Calculated properties

| crystal | symmetry | system | method | remark | ΔH$_{f}$ [eV per atom] | experiment |
|---|---|---|---|---|---|---|
| ordered YIn$_{0.5}$Ga$_{0.5}$CO | P3m1 | 1 + 1 superlattice | DFT-HSE06 | - | -1.35 | - |
| Ag6InSn | Cmmm | 1 + 1 superlattice | PET-OMat-S (machine-learned potential) | - | -0.03 | - |
| NbCo2 | Fd-3m | - | DFT-HSE06 | doubtful: it includes the strain energy of another functional's geometry | 0.39 | formation enthalpy = -0.198 eV/atom (298 K) |
| ZrVCN | Pmma | - | r²SCAN-L | doubtful: it includes the strain energy of another functional's geometry | -0.97 | - |
| Sc2NiPd | P4/mmm | 4 + 4 superlattice | DFT-PBEsol | - | -0.69 | - |
| magnesium germanium arsenide | I$\bar{4}$2d | - | DFT-HSE06 | - | -0.36 | - |
| PdPtAuZn | P4/mmm | 1 + 1 superlattice | optB86b-vdW | doubtful: it includes the strain energy of another functional's geometry | -0.28 | - |
| NaSrZnBi | F$\bar{4}$3m | - | DFT-PBEsol | - | -0.40 | - |
| La$_{2}$Pd$_{2}$Ag | Cmmm | - | PET-OMat-S (machine-learned potential) | - | -0.68 | - |
| Ba$_{2}$SrMgSe$_{2}$S$_{2}$ | Pm | 1 + 1 superlattice | DFT-HSE06 | - | -1.97 | - |
| BeHgSi$_{2}$As$_{4}$ | I$\bar{4}$ | - | MACE-MPA-0 (machine-learned potential) | - | -0.06 | - |
| Ta$_{2}$NbMo$_{3}$ | C2/m | - | PET-MAD-S 1.6 (machine-learned potential) | - | -0.09 | - |